First-principles data

compound, symmetry, system, method, lowest optical phonon at the zone centre (negative if imaginary) [cm⁻¹]
MoNbTi4, "P3m1, No. 156", -, PET-OMat-S (machine-learned potential), 75.56
β-tungsten, -, -1.2% biaxial strain in the (110) plane, GGA-PBEsol, 100.7